{"compound": "gas-phase reaction Ti(NEt2)4 + H2S → Ti(NEt2)3(SH) + HNEt2", "method": "transition-state theory on PBE0-D3(BJ)", "remark": "not checked against measurements; the barrier from the reactants' complex may be much higher", "log10 of the effective first-order rate constant in s⁻¹ for 100 Pa of coreactant at 200 °C": 2.1, "log10 of the effective first-order rate constant in s⁻¹ for 100 Pa of coreactant at 300 °C": 2.1, "log10 of the effective first-order rate constant in s⁻¹ for 100 Pa of coreactant at 400 °C": 2.0}
{"compound": "bixbyite In2O3", "space_group": "Ia-3", "system": "N on O's site next to a vacancy of In, charge +4, C1 symmetry, local vibrational mode: the 3rd highest of 6 found about its light atoms, mainly a stretch of O-N", "method": "r2SCAN", "remark": "its lab check passed, but had no case like this; further local modes may be missing", "mode frequency (harmonic) [1/cm]": 1042, "harmonic wavenumber after ¹⁴N → ¹⁵N isotopic substitution at the defect N atom [1/cm]": 1037}
{"compound": "the gas-phase reaction Sr(iPr-amd)2 + H2O → Sr(OH)(iPr-amd) + HiPr-amd", "system": "iPr-amd: N,N'-diisopropylacetamidinato", "method": "transition-state theory on ωB97M-V//PBE0-D3(BJ)", "remark": "not checked against measurements; the saddle lies below the separated products; the reactants first form a complex; the barrier from the reactants' complex may be much higher; at the collision or kT/h limit", "log10 of the effective first-order rate constant in s⁻¹ for 100 Pa of coreactant at 400 °C": 6.9}
{"compound": "regular Hf atom (as a self-trapping site) near the interface of amorphous HfO2 on amorphous SiO2", "system": "1.7 Å into the amorphous HfO2 from interface 1, at a site bonded to 6 O", "method": "HISS", "remark": "one site in one model; the glass itself may hold the carrier; the same calculation in HSE06 missed its lab check", "E(0/-1) − EV, with EV of amorphous HfO2 [eV]": 5.77, "E(-1/-2) − EV, with EV of amorphous HfO2 [eV]": 6.31}
{"compound": "Hf0.5Zr0.5O2 (Pca2₁)", "system": "(001) film at -2% biaxial strain, one quasi-random Hf16Zr16O64 cell, uniform polarization reversal with the polar and spacer layers swapping roles", "method": "r2SCAN", "remark": "the same calculation in r2SCAN+rVV10 missed its lab check; real films switch at far lower fields", "intrinsic coercive field for forward switching, from the steepest slope of the energy path [MV/cm]": 15.8, "intrinsic coercive field from max. dE/dP along the path, backward switching [MV/cm]": 15.8}
{"compound": "gas-phase dissociative electron attachment e⁻ + InBr3(PMe3) → InBr3⁻ + PMe3", "method": "B2GP-PLYP-D3(BJ)//ωB97X-D3(BJ)", "remark": "not checked against measurements", "thermochemical threshold Eth(0 K) [eV]": -0.85}
{"compound": "the aqueous cleavage of the Si-O bond of SiF3-OH by H3PO4", "system": "3 further explicit waters, etchant at 1 mol/L, associative path", "method": "ωB97M-V/SMD//B3LYP-D4", "remark": "this method missed its lab check; in ωB97M-V/SMD it lies below a neighboring minimum, so is no barrier from that side", "ΔG(TS3, H transfer) vs. separated reactants at 25 °C [kJ mol⁻¹]": 16.1}
{"compound": "SiCl⁻ formation through loss of neutral SiCl3 in DEA to gaseous Si(SiCl3)Cl", "method": "B2GP-PLYP-D3(BJ)//ωB97X-D3(BJ)", "remark": "not checked against measurements", "thermochemical threshold Eth(0 K) [eV]": 1.37}